Calculations on Ga2AgLiS4 [I-42m, No. 121] with GGA-PBEsol (remark: without LO-TO splitting) yield a top zone-centre optical mode of 406 cm⁻¹. With GGA-PBEsol, we obtain for Fe2CaS4 [I4/m, No. 87] (remark: without LO-TO splitting) a top zone-centre optical mode of 424 cm⁻¹. With rVV10, we obtain for GePb3C3Sn [Pmm2] (remark: without LO-TO splitting) a top zone-centre optical mode of 475 cm⁻¹. Calculations on MgLaAuP2 [P3m1] with LDA (remark: without LO-TO splitting) yield a top zone-centre optical mode of 336 cm⁻¹. With PET-OMat-S (machine-learned potential), we obtain for Mn2FeSi [F-43m] (remark: not the ground state; without LO-TO splitting) a top zone-centre optical mode of 347 cm⁻¹. Calculations on ZnK4Sb2 [R-3m, No. 166] with vdW-DF-cx (remark: without LO-TO splitting) yield a top zone-centre optical mode of 291 cm⁻¹. Calculations on CuBa2O2F [R-3m, No. 166] ((0001) biaxial strain, ε = -1%) with r²SCAN (remark: without LO-TO splitting) yield a top zone-centre optical mode of 643 cm⁻¹. Calculations on VSr3PO8 [R3m, No. 160] (at 5 gigapascals) with r²SCAN (remark: without LO-TO splitting) yield a top zone-centre optical mode of 1050 cm⁻¹.